Computed values

Calculations on orthorhombic LaZnInSe3 (space group No. 63) with r2SCAN+rVV10 yield a Vzz(La) of 5.05 ×10²¹ V/m², an electric field gradient asymmetry η at the lanthanum nucleus of 0.05, a modulus of the lanthanum nuclear quadrupole coupling e²Qq/h of 25.2 MHz, a highest pure quadrupole resonance frequency of lanthanum of 5.39 MHz, a Vzz(Zn) of -3.43 ×10²¹ V/m² and an electric field gradient asymmetry η at the zinc nucleus of 0.14.
With r²SCAN, we obtain for tetragonal La2GeWO8 (space group No. 82) a Vzz(Ge) of 1.95 ×10²¹ V/m², an electric field gradient asymmetry η at the germanium nucleus of 0.00, a modulus of the germanium nuclear quadrupole coupling e²Qq/h of 9.26 MHz, a highest pure quadrupole resonance frequency of germanium of 1.54 MHz, a Vzz(W) of 25.0 ×10²¹ V/m² and an electric field gradient asymmetry η at the tungsten nucleus of 0.00.
With r²SCAN, we obtain for YRh2Zn2 (space group P4/mbm) a Vzz(Y) of 13.5 ×10²¹ V/m², an electric field gradient asymmetry η at the yttrium nucleus of 0.00, a Vzz(Rh) of -10.0 ×10²¹ V/m², an electric field gradient asymmetry η at the rhodium nucleus of 0.76, a Vzz(Zn) of -3.60 ×10²¹ V/m² and an electric field gradient asymmetry η at the zinc nucleus of 0.17.
Calculations on Ag3InGa8Se14 (space group Cm) with r2SCAN+rVV10 yield a Vzz(In) of -4.12 ×10²¹ V/m², an electric field gradient asymmetry η at the indium nucleus of 0.83, a modulus of the indium nuclear quadrupole coupling e²Qq/h of 76.8 MHz and a highest pure quadrupole resonance frequency of indium of 12.1 MHz.
Calculations on monoclinic MgPd2Au2 (space group No. 12) with r²SCAN yield a Vzz(Mg) of 0.14 ×10²¹ V/m², an electric field gradient asymmetry η at the magnesium nucleus of 0.97, a modulus of the magnesium nuclear quadrupole coupling e²Qq/h of 0.682 MHz and a highest pure quadrupole resonance frequency of magnesium of 0.181 MHz.
Calculations on orthorhombic Cs2TlTaO4 (space group No. 44) with r²SCAN yield a Vzz(Cs) of 8.91 ×10²¹ V/m², an electric field gradient asymmetry η at the cesium nucleus of 0.62, a modulus of the cesium nuclear quadrupole coupling e²Qq/h of 0.739 MHz, a highest pure quadrupole resonance frequency of cesium of 0.152 MHz, a Vzz(Tl) of -23.3 ×10²¹ V/m² and an electric field gradient asymmetry η at the thallium nucleus of 0.82.
Calculations on orthorhombic BaMgIn2Ge (space group No. 44) with r²SCAN yield a Vzz(Ba) of 4.88 ×10²¹ V/m², an electric field gradient asymmetry η at the barium nucleus of 0.43, a modulus of the barium nuclear quadrupole coupling e²Qq/h of 27.8 MHz, a highest pure quadrupole resonance frequency of barium of 14.3 MHz, a Vzz(Mg) of -0.83 ×10²¹ V/m² and an electric field gradient asymmetry η at the magnesium nucleus of 0.18.
Calculations on tetragonal YSc2AlN (space group No. 123) with r²SCAN yield a Vzz(Al) of 0.78 ×10²¹ V/m², an electric field gradient asymmetry η at the aluminum nucleus of 0.00, a modulus of the aluminum nuclear quadrupole coupling e²Qq/h of 2.76 MHz, a highest pure quadrupole resonance frequency of aluminum of 0.829 MHz, a Vzz(N) of -0.49 ×10²¹ V/m² and an electric field gradient asymmetry η at the nitrogen nucleus of 0.00.
Calculations on monoclinic FeAuO3 (space group No. 12) with r2SCAN+U yield a Vzz(Fe) of 4.39 ×10²¹ V/m² and an electric field gradient asymmetry η at the iron nucleus of 0.93.
With r²SCAN, we obtain for monoclinic K2RuCl4F2 (space group No. 12) a Vzz(K) of -1.08 ×10²¹ V/m², an electric field gradient asymmetry η at the potassium nucleus of 0.70, a modulus of the potassium nuclear quadrupole coupling e²Qq/h of 1.57 MHz, a highest pure quadrupole resonance frequency of potassium of 0.849 MHz, a Vzz(Ru) of 15.6 ×10²¹ V/m² and an electric field gradient asymmetry η at the ruthenium nucleus of 0.01.
With r²SCAN, we obtain for BaFeN2 (space group C2/c) a Vzz(N) of -2.16 ×10²¹ V/m², an electric field gradient asymmetry η at the nitrogen nucleus of 0.70, a modulus of the nitrogen nuclear quadrupole coupling e²Qq/h of 1.07 MHz and a highest pure quadrupole resonance frequency of nitrogen of 0.986 MHz.
Calculations on MgCuZn (space group Imma) with r²SCAN yield a Vzz(Mg) of 0.18 ×10²¹ V/m², an electric field gradient asymmetry η at the magnesium nucleus of 0.30, a modulus of the magnesium nuclear quadrupole coupling e²Qq/h of 0.872 MHz, a highest pure quadrupole resonance frequency of magnesium of 0.257 MHz, a Vzz(Cu) of -3.28 ×10²¹ V/m² and an electric field gradient asymmetry η at the copper nucleus of 0.16.
With r2SCAN+rVV10, we obtain for tetragonal Rb2PtCl4 (space group No. 123) a Vzz(Rb) of 1.74 ×10²¹ V/m², an electric field gradient asymmetry η at the rubidium nucleus of 0.82, a modulus of the rubidium nuclear quadrupole coupling e²Qq/h of 5.63 MHz, a highest pure quadrupole resonance frequency of rubidium of 3.11 MHz, a Vzz(Cl) of 19.5 ×10²¹ V/m² and an electric field gradient asymmetry η at the chlorine nucleus of 0.13.
With r²SCAN, we obtain for tetragonal YAu4Al8Si (space group No. 139) a Vzz(Y) of 5.22 ×10²¹ V/m², an electric field gradient asymmetry η at the yttrium nucleus of 0.00, a Vzz(Si) of -1.29 ×10²¹ V/m² and an electric field gradient asymmetry η at the silicon nucleus of 0.00.
With r²SCAN, we obtain for orthorhombic YF3 (space group No. 62) a Vzz(Y) of 6.89 ×10²¹ V/m² and an electric field gradient asymmetry η at the yttrium nucleus of 0.50.
Calculations on Ba2Mg3AgSn4 (space group P-4m2) with r²SCAN yield a Vzz(Ba) of 3.06 ×10²¹ V/m², an electric field gradient asymmetry η at the barium nucleus of 0.37, a modulus of the barium nuclear quadrupole coupling e²Qq/h of 17.4 MHz and a highest pure quadrupole resonance frequency of barium of 8.92 MHz.